Formula  Space group  System  measured  Functional  Remark  Computed band-gap energy [eV]
Na2H3CO4F  P21/m  biaxial ε_∥ = -1%, (010) plane  -  vdW-DF-cx  -  5.47
orthorhombic InS  Pnnm  -  band gap 1.9 eV (orthorhombic)  DFT-PBEsol  doubtful: the k-points may have missed a band edge, or a crossing of bands  0.79